Computed values

At the r2SCAN level, TaYbON₂ (Pnma) (remark: the magnetic order is undecided) shows a net spin moment of 0.00 μB/atom. According to r2SCAN, TlCs₂F₅ (P4/mmm) has a ρ of 4.82 g/cm3, a decomposition energy ΔE_d (compound minus competing phases) of 30 meV atom⁻¹ and a cohesive energy of the solid of 3.53 eV per atom. At the r2SCAN+rVV10 level, SnPbTl₂S₄ (P2₁) shows a shear modulus of 9 GPa and a Young modulus of 26 GPa. In the lab, ZrTe2 (P-3m1) shows a density of 6.38 g/cm³ and a cohesive energy of 4.58 eV per atom (heats of formation). At the r2SCAN+rVV10 level, CdI2-type ZrTe₂ shows a ρ of 6.20 g/cm3, a decomposition energy ΔE_d (compound minus competing phases) of -72 meV atom⁻¹, a cohesive energy of the solid of 4.72 eV per atom and a total density of states (TDOS) at E_F of 0.20 per eV per atom.